Calculated properties

| compound | symmetry | functional | remark | result |
|---|---|---|---|---|
| BaSr4Mg5 | P4/mmm | r2SCAN | - | reflectivity (450 nm) 58 %; reflectivity (550 nm) 60 %; reflectivity (633 nm) 53 %; reflectivity (650 nm) 52 % |
| RbK2InBr4 | P2/m, No. 10 | r²SCAN+rVV10 | - | energy above the convex hull 29 meV per atom; cohesive energy per atom 3.05 eV atom⁻¹; density 3.42 g/cc |
| GdY3Ag4 | P4/mmm, No. 123 | r2SCAN | - | formation energy -0.31 eV atom⁻¹ |
| Tl3Nd2HoS6 | C2/m | r²SCAN+rVV10 | - | band center ε_3p − E_VBM of occupied S states -2.49 eV |
| PtSiP | Pbca | HSE06 | - | computed energy gap 0.53 eV |
| SrPb2CrCl8 | P2/m, No. 10 | r²SCAN+U+rVV10 | - | average partial charge on strontium by Bader partitioning 1.64 e; average partial charge on lead by Bader partitioning 1.34 e; average partial charge on chromium by Bader partitioning 1.42 e; average partial charge on chlorine by Bader partitioning -0.72 e |
| MnRh6Al5 | Cmmm, No. 65 | r2SCAN | - | net magnetic moment μ 0.39 μB per atom |
| TlGdZnS3 | Cmcm, No. 63 | r²SCAN+rVV10 | - | maximum spin moment within an atomic sphere 6.96 Bohr magnetons; relative energy of the lowest-lying non-altermagnetic spin structure (lowest altermagnet taken as zero) -1.6 meV per magnetic atom |
| LiRhP | P4/nmm, No. 129 | r2SCAN | - | density of states at the Fermi energy 0.68 per eV per atom |
| K2Ag2ZrSe4 | C222, No. 21 | r²SCAN+rVV10 | - | electron occupation of the 3p subshell per potassium atom 6.0; band center ε_3p − E_VBM of occupied K states -13.98 eV; electron occupation of the 4d subshell per silver atom 9.8; band center ε_4d − E_VBM of occupied Ag states -3.72 eV; electron occupation of the 4d subshell per zirconium atom 3.0; electron occupation of the 4p subshell per selenium atom 4.8 |
| beta1-NiZn | P4/mmm | r2SCAN | - | maximum ρλ over the transport axes 13.6 ×10⁻¹⁶ Ω m² |
| KAgC2 | P4/mmm | r2SCAN | - | average partial charge on potassium by Bader partitioning 0.84 e; average partial charge on silver by Bader partitioning 0.28 e; average partial charge on carbon by Bader partitioning -0.56 e |
| Ag2ScAlSe4 | Pmn2_1, No. 31 | r²SCAN+rVV10 | - | mean atoms-in-molecules (AIM) basin volume for Ag 23.4 Å³; mean atoms-in-molecules (AIM) basin volume for Sc 12.6 Å³; mean atoms-in-molecules (AIM) basin volume for Al 6.2 Å³; mean atoms-in-molecules (AIM) basin volume for Se 34.8 Å³ |
| CaAsP | Pm, No. 6 | r2SCAN | - | second-order elastic constant C46 2.6 GPa |
| Sm3Tl5 | Cmcm, No. 63 | r2SCAN | - | mean atoms-in-molecules (AIM) basin volume for Sm 21.6 Å³; mean atoms-in-molecules (AIM) basin volume for Tl 31.2 Å³ |
| TlAsS2O8 | R-3, No. 148 | HSE06 | - | computed direct band gap 5.25 eV; computed band gap with SOC 5.09 eV; computed E_g^dir (with SOC) 5.09 eV |
| Ba3V4O13 | C2/c, No. 15 | r2SCAN | - | valence-band separation E_v1 − E_v2 0.00 eV |
| CrNiIr | Imm2 | r2SCAN | - | average local spin moment of chromium inside atom-centered spheres 2.22 Bohr magnetons |
| Pt3Zn2Al | Cmmm | r2SCAN | - | main component V_zz of the EFG tensor at Al -0.93 ×10²¹ V/m²; Al-site field-gradient asymmetry parameter 0.51; Al quadrupolar coupling magnitude 3.31 MHz; highest ν_NQR(Al) 0.950 MHz |
| LiTl2BSe4 | I-4, No. 82 | r²SCAN+rVV10 | - | energy above the convex hull 51 meV per atom; cohesive energy per atom 3.41 eV atom⁻¹; density 6.48 g/cc; formation enthalpy with spin-orbit coupling -0.460 eV atom⁻¹ |
| Y2Cu4P5 | I4/mmm | r2SCAN | - | average partial charge on yttrium by Bader partitioning 1.79 e; average partial charge on copper by Bader partitioning 0.26 e; average partial charge on phosphorus by Bader partitioning -0.93 e |
| C9H11FN2O3 | P-1, No. 2 | r²SCAN+rVV10 | - | average volume per atom 8.5 A^3/atom |
| Sc5Si2Bi2 | Cmce, No. 64 | r2SCAN | - | electron occupation of the 3d subshell per scandium atom 1.9; mean energy of the filled scandium 3d states measured from the Fermi level -2.05 eV; electron occupation of the 3p subshell per silicon atom 3.3; mean energy of the filled silicon 3p states measured from the Fermi level -2.79 eV; electron occupation of the 6s subshell per bismuth atom 1.7; mean energy of the filled bismuth 6s states measured from the Fermi level -11.40 eV |
| Pd5AuSi | P4/mmm | r2SCAN | metallic, and in good metals electrons carry most of the heat | Pugh's ratio B/G 3.21; longitudinal sound velocity v_L 4.60 km/s; S-wave velocity V_S 2.16 km/s; mean acoustic wave velocity 2.43 km/s; characteristic Debye temperature Θ 290 K; minimum phonon thermal conductivity 0.80 W/m-K |